Calculated properties

crystal & symmetry & system & theory & remark & result \\
\hline
KTaSb2O6 & Pc & - & Meep, on r²SCAN with the gap of HSE06 & - & WGP extinction ratio at λ = 193 nm 34.9 dB; optical transmittance of the wire grid at a wavelength of 193 nm 27 % \\
WAs6O12 & R-3 & - & HSE06 & - & computed smallest valence-to-conduction band separation at the same k-point 3.11 eV \\
Ag3Au2In & Pmmm & - & r2SCAN & - & vF (rms) 12.98 10⁵ m/s; a-axis plasma frequency 7.88 eV; b-axis plasma frequency 8.13 eV; plasma frequency ωp along c 7.20 eV \\
Al2N4SiZn & I-42m & temperature: 300 & r2SCAN & - & c-axis phonon thermal conductivity κph at T = 300 K (Boltzmann transport equation, r²SCAN meta-GGA) 72.23 W/m·K \\
wurtzite BeSe & P6_3mc & - & r²SCAN+rVV10 & - & enthalpy of formation -0.94 eV atom⁻¹ \\
Mo2O3 & R-3c & - & HSE06 & - & computed bandgap energy 0.39 eV \\
Au3Rb3Zn4 & P2_1/m & (11-4)-oriented surface & r2SCAN & - & workfunction 2.65 eV \\
ordered AuIn0.5Ga1.5 & P-4m2 & - & r²SCAN, from the Fermi surface & - & mean plasma frequency 7.30 eV \\
CSY2 & P6_3/mmc & - & HSE06 & - & cell volume per atom 19.1 A^3/atom \\
GaO6Sc3 & R-3 & - & Boltzmann equation in r²SCAN & - & relative coherence contribution to the lattice thermal conductivity at 300 K (BTE, r2SCAN) 6.36 %; max/min LTC anisotropy at 300 K (DFT-r2SCAN + BTE) 1.09; lowest directional κL at 300 K (r2SCAN, phonon BTE) 12.03 W/m·K; ⟨Γ/ω⟩ (phonon BTE, r2SCAN, 300 K) 1.53 %; r2SCAN direction-averaged lattice thermal conductivity κL at 300 K 12.7 W/m·K \\
AuHg2 & I4/mcm & - & r2SCAN & - & total magnetic moment per atom 0.00 μB per atom \\
HfWRe2N6 & Cmcm & (113) surface & r2SCAN & may be polar & E_surf 2.48 J/m^2 \\